Simulation summary

PBE gives CuGaCr2Se6 [R3] an electronic DOS in a window of about ±0.2 eV centered on the Fermi energy of 0.345 states/eV per atom, a DOS spin polarization near E_F of 53.12 % and a max. atomic spin moment m_s of 2.757 Bohr magnetons. PBE gives orthorhombic Pd2InSb [Pmma, No. 51] (+1% (010) biaxial strain) an electronic DOS in a window of about ±0.2 eV centered on the Fermi energy of 0.481 states/eV per atom, a strain energy of 1.526 meV atom⁻¹ and an average in-plane stress (tensile positive) of 1.028 GPa. PBEsol predicts that CaCdGe [P-62m] (on the lattice of CaCdSn) has an electronic DOS in a window of about ±0.2 eV centered on the Fermi energy of 0.169 states/eV per atom. LDA predicts that Na2GaBC2 [P-6m2] has an electronic DOS in a window of about ±0.2 eV centered on the Fermi energy of 0.140 states/eV per atom. LDA gives trigonal NbSnS3Se [P3m1, No. 156] an electronic DOS in a window of about ±0.2 eV centered on the Fermi energy of 0.367 states/eV per atom. PBE predicts that orthorhombic Sn3Ge2Pb [Imm2, No. 44] has an electronic DOS in a window of about ±0.2 eV centered on the Fermi energy of 0.118 states/eV per atom. LDA gives KAlRu2O6 [Imm2] (+1% biaxial strain in the (001) plane, other dimensions held) (remark: doubtful: the average over energy may be far from the value at the Fermi level itself, and can even change the other way) an electronic DOS in a window of about ±0.2 eV centered on the Fermi energy of 0.666 states/eV per atom. rSCAN gives monoclinic TiTaGe2Si2 [C2, No. 5] an electronic DOS in a window of about ±0.2 eV centered on the Fermi energy of 0.265 states/eV per atom. r2SCAN gives Ta2WMoP4 [Pm] an electronic DOS in a window of about ±0.2 eV centered on the Fermi energy of 0.447 states/eV per atom. PBEsol gives monoclinic HfVSe4 [P2/m, No. 10] (-0.75% (100) biaxial strain) (remark: doubtful: the average over energy may be far from the value at the Fermi level itself, and can even change the other way) an electronic DOS in a window of about ±0.2 eV centered on the Fermi energy of 0.449 states/eV per atom and a DOS spin polarization near E_F of 65.98 %. PBE predicts that tetragonal PbHg3SeTe3 [P4/mmm, No. 123] (at 4.5 GPa) (remark: doubtful) has an electronic DOS in a window of about ±0.2 eV centered on the Fermi energy of 0.380 states/eV per atom. PBE gives tetragonal Sr2RuNbO6 [I4/m, No. 87] an electronic DOS in a window of about ±0.2 eV centered on the Fermi energy of 0.336 states/eV per atom, a DOS spin polarization near E_F of -85.58 % and a max. atomic spin moment m_s of 0.768 Bohr magnetons. LDA predicts that rhombohedral Zr2Ta3N5 [R-3m, No. 166] (at 20 GPa) has an electronic DOS in a window of about ±0.2 eV centered on the Fermi energy of 0.366 states/eV per atom. LDA predicts that CdI2-type platinum diselenide (at 2 GPa) has an electronic DOS in a window of about ±0.2 eV centered on the Fermi energy of 0.252 states/eV per atom and an average band velocity magnitude at E_F of 4.984 10⁵ m/s. GFN1-xTB (tight binding) gives Si3CGe2 [P3m1] (+2.25% biaxial strain in the (0001) plane, other dimensions held) an electronic DOS in a window of about ±0.2 eV centered on the Fermi energy of 0.050 states/eV per atom, a strain energy of 11.22 meV atom⁻¹ and an average in-plane stress (tensile positive) of 4.584 GPa. PBEsol gives orthorhombic LaRe2SiC [Cmcm, No. 63] an electronic DOS in a window of about ±0.2 eV centered on the Fermi energy of 0.476 states/eV per atom. WC predicts that monoclinic ZrGeSi [C2/c, No. 15] has an electronic DOS in a window of about ±0.2 eV centered on the Fermi energy of 0.327 states/eV per atom. r2SCAN predicts that Rb2MoCl6 [Fm-3m] has an electronic DOS in a window of about ±0.2 eV centered on the Fermi energy of 0.644 states/eV per atom, a DOS spin polarization near E_F of 100 % and a max. atomic spin moment m_s of 1.746 Bohr magnetons. r2SCAN gives hexagonal titanium [P6/mmm, No. 191] an electronic DOS in a window of about ±0.2 eV centered on the Fermi energy of 0.780 states/eV per atom and an average band velocity magnitude at E_F of 2.514 10⁵ m/s. PBE predicts that NaCl-type scandium phosphide has an electronic DOS in a window of about ±0.2 eV centered on the Fermi energy of 0.127 states/eV per atom, a G_VRH of 63.46 GPa, an aggregate Young's modulus Y (VRH) of 156.5 GPa, a C11 of 219.1 GPa, a C12 of 36.92 GPa and a C44 of 49.65 GPa. PBEsol predicts that TiNb5 [P2/m] has an electronic DOS in a window of about ±0.2 eV centered on the Fermi energy of 1.452 states/eV per atom. PBE predicts that tetragonal Pb2TiRuO6 [P4/mmm, No. 123] has an electronic DOS in a window of about ±0.2 eV centered on the Fermi energy of 0.362 states/eV per atom, a DOS spin polarization near E_F of 21.01 % and a max. atomic spin moment m_s of 0.422 Bohr magnetons. PBEsol predicts that orthorhombic HfZr3Si4 [Pmmm, No. 47] (keeping the HfTi3Si4 lattice) has an electronic DOS in a window of about ±0.2 eV centered on the Fermi energy of 0.371 states/eV per atom. PBEsol gives tetragonal VWN [P4/nmm, No. 129] an electronic DOS in a window of about ±0.2 eV centered on the Fermi energy of 0.440 states/eV per atom, a Drude plasma energy ħω_p averaged over directions of 6.375 eV, an ω_p (basal plane) of 7.604 eV, a c-axis Drude plasma frequency of 2.501 eV, a direction-averaged ρλ of 8.316 10⁻¹⁶ Ω m² and a basal-plane ρλ of 5.877 10⁻¹⁶ Ω m².